* ScIn$_{2}$Al$_{3}$N$_{6}$ in P3m1, trigonal, neutral vacant Al site (site 1 of 3), supercell size: 36 atoms: DFT (PBEsol) (remark: doubtful: the moment doesn't fit the electron count, so bands are partly filled on this k-mesh) total magnetization of the cell 2.84 Bohr magnetons, largest on-site spin moment 0.472 Bohr magnetons
* Hg5S4Te in I-4m2, P substituting for Te, 1 in 5: HSE03 (remark: doubtful) total magnetization of the cell 2.998 Bohr magnetons
* ordered Ga$_{0.5}$Al$_{0.5}$As in Cm, monoclinic, neutral vacant As site (site 2 of 6), supercell size: 36 atoms: r2SCAN meta-GGA (remark: doubtful) total magnetization of the cell 0.143 Bohr magnetons, largest on-site spin moment 0.011 Bohr magnetons
* MgZn3O4 in Pm-3m, P substituting for O (next to 2 Mg and 4 Zn), 1 in 16: DFT (PBEsol) (remark: doubtful) total magnetization of the cell 0.367 Bohr magnetons, largest on-site spin moment 0.069 Bohr magnetons
* ordered AlAs$_{0.875}$Sb$_{0.125}$ in C2, monoclinic, Sn dopant on an As site (site 1 of 4), 3.57% Sn-doped: BLYP (remark: doubtful: the moment doesn't fit the electron count, so bands are partly filled on this k-mesh) total magnetization of the cell 0.812 Bohr magnetons, largest on-site spin moment 0.227 Bohr magnetons
* double perovskite Sr$_{2}$AlTaO$_{6}$ in Fm-3m, cubic, neutral Al-on-Ta antisite defect, supercell size: 40 atoms: DFT (PBE) (remark: doubtful) total magnetization of the cell 0.000 Bohr magnetons, largest on-site spin moment 0.000 Bohr magnetons
* ordered In$_{0.25}$Al$_{0.75}$N in P3m1, trigonal, neutral vacant In site, supercell size: 32 atoms: WC (remark: doubtful: the moment doesn't fit the electron count, so bands are partly filled on this k-mesh) total magnetization of the cell 2.233 Bohr magnetons, largest on-site spin moment 0.210 Bohr magnetons
* Mg2CdZn3Se6 in P3m1, neutral Mg vacancy (site 1 of 2), 36-atom cell: DFT (PBEsol) (remark: doubtful: the moment doesn't fit the electron count, so bands are partly filled on this k-mesh) total magnetization of the cell 0.874 Bohr magnetons, largest on-site spin moment 0.114 Bohr magnetons